Calculated properties

LDA against the same mixture relaxed again run on InWO4 (indium tungsten oxide) [Pnma, No. 62], compare: mixture finished: E(compound) − E(competing-phase mixture) in DFT-LDA = 126 meV atom⁻¹
LDA against the same mixture relaxed again run on KMoO3 [Pm-3m], compare: mixture finished: E(compound) − E(competing-phase mixture) in DFT-LDA = -99 meV atom⁻¹
LDA against the same mixture relaxed again run on LiMg3Ti2B12 (lithium magnesium titanium boride) [P6mm, No. 183], compare: mixture finished: E(compound) − E(competing-phase mixture) in DFT-LDA = 48 meV atom⁻¹
LDA against the same mixture run on cubic perovskite PbMoO3 [Pm-3m, No. 221], compare: mixture finished: E(compound) − E(competing-phase mixture) in DFT-LDA = 66 meV atom⁻¹
LDA against the same mixture relaxed again run on Ca3NdO4 (calcium neodymium oxide) [Pm-3m, No. 221], compare: mixture finished: E(compound) − E(competing-phase mixture) in DFT-LDA = 30 meV atom⁻¹
LDA against the same mixture relaxed again run on In6SnO7(OH)7 [P1, No. 1], compare: mixture finished: E(compound) − E(competing-phase mixture) in DFT-LDA = 14 meV atom⁻¹
LDA against the same mixture relaxed again run on K5Li2Te2 (potassium lithium telluride) [P4/nmm, No. 129], compare: mixture finished: E(compound) − E(competing-phase mixture) in DFT-LDA = 15 meV atom⁻¹
LDA against the same mixture relaxed again run on Li3Y13O10N6 [P4/mmm, No. 123], compare: mixture finished: E(compound) − E(competing-phase mixture) in DFT-LDA = 19 meV atom⁻¹
LDA against the same mixture relaxed again run on Zn8Si18O41(BO3)2 [C2, No. 5], compare: mixture finished: E(compound) − E(competing-phase mixture) in DFT-LDA = 47 meV atom⁻¹
LDA against the same mixture relaxed again run on IrOs2Te6 (iridium osmium telluride) [Pnma, No. 62], compare: mixture finished: E(compound) − E(competing-phase mixture) in DFT-LDA = 17 meV atom⁻¹